r2SCAN+rVV10 predicts that a film of Y2BiO2 (101) on MgTe (10-10) has a closest atomic contact across the interface of 1.95 Å and an interface dipole potential of -2.12 eV. r2SCAN+rVV10 gives a film of Bi2Ir2O7 (111) on MgBr2 (0001) a closest atomic contact across the interface of 2.84 Å and an interface dipole potential of 0.931 eV. r2SCAN+rVV10 predicts that a film of Al (111) on As2O5 (101) has a closest atomic contact across the interface of 1.76 Å and an interface dipole potential of -1.38 eV. r2SCAN+rVV10 gives a film of FeAl3Si2 (110) on rhombohedral Al2O3 (0001) a closest atomic contact across the interface of 1.88 Å and an interface dipole potential of 1.22 eV. r2SCAN+rVV10 predicts that a film of Re (10-11) on SeO2 (100) has a closest atomic contact across the interface of 1.90 Å and an interface dipole potential of -0.994 eV. r2SCAN+rVV10 predicts that a film of Hf3Te2 (001) on LaCuO2 (01-12) has a closest atomic contact across the interface of 3.43 Å and an interface dipole potential of 0.171 eV. r2SCAN+rVV10 gives Pm-3m Ti3AlN(100) on R-3m RbErS2(0001), fit 2 a closest atomic contact across the interface of 3.16 Å and an interface dipole potential of 2.03 eV. r2SCAN+rVV10 predicts that a film of Bi (0001) on SiC2N4 (111) has a closest atomic contact across the interface of 2.38 Å.